DFT results

Cr6Al2GaB6 (chromium aluminum gallium boride) (space group C2/m), +3% biaxial strain in the (100) plane, other dimensions held by PET-MAD-S 1.6 (machine-learned potential) => energy relative to the unstrained cell 24.78 meV/atom, mean in-plane stress, positive in tension 13.29 GPa
intermetallic MgPd3Cu2 (space group P-3m1), +4.5% biaxial strain in the (10-10) plane by r2SCAN-L => energy relative to the unstrained cell 31.32 meV/atom, mean in-plane stress, positive in tension 7.541 GPa
D019 WCo3 (space group P63/mmc), +1.6% biaxial strain in the (10-10) plane by EAM (force field) => energy relative to the unstrained cell -55.63 meV/atom, mean in-plane stress, positive in tension -5.098 GPa
intermetallic Ag7Al (space group Fmmm), +4.5% shear strain between [010] and [100] by SevenNet-0 (machine-learned potential) => energy relative to the unstrained cell 2.284 meV/atom, shear stress 0.959 GPa
intermetallic Mo2W2PdPt7 (space group Pmm2), +1.5% biaxial strain in the (001) plane, other dimensions held by PET-OMat-S (machine-learned potential) => energy relative to the unstrained cell 12.88 meV/atom, mean in-plane stress, positive in tension 8.621 GPa
Mo3S4Te2 (space group P3m1), -1% biaxial strain in the (0001) plane by rev-vdW-DF2 => energy relative to the unstrained cell 3.184 meV/atom, mean in-plane stress, positive in tension -2.342 GPa
Ba2Ag4CuGe3 (barium silver copper germanide) (space group P-4m2), +1.5% biaxial strain in the (001) plane by SCAN => energy relative to the unstrained cell 2.716 meV/atom, mean in-plane stress, positive in tension 1.300 GPa
Pt7Ge (space group Fm-3m), +1% uniaxial strain along [110] by GFN1-xTB (tight binding) => energy relative to the unstrained cell -0.439 meV/atom, uniaxial stress, positive in tension -0.383 GPa
Ag3TlZrS4 (silver thallium zirconium sulfide) (space group P-43m), +1% biaxial strain in the (001) plane, other dimensions held by SevenNet-l3i5 (machine-learned potential) => energy relative to the unstrained cell 1.220 meV/atom, mean in-plane stress, positive in tension 0.670 GPa
GaIn4P3As2 (space group Imm2), +2% biaxial strain in the (001) plane by r²SCAN => energy relative to the unstrained cell 5.728 meV/atom, mean in-plane stress, positive in tension 1.778 GPa
intermetallic TiNb11 (space group Cmmm), -3% uniaxial strain along [100], other dimensions held by r²SCAN (remark: doubtful: the k-mesh, or the interpolation on it, may be too coarse) => energy relative to the unstrained cell 11.41 meV/atom, uniaxial stress, positive in tension -6.332 GPa
Ga8As3Sb5 (space group P3m1), +1.5% shear strain between [11-20] and [1-100] by SevenNet-0 (machine-learned potential) => energy relative to the unstrained cell 0.341 meV/atom, shear stress 0.264 GPa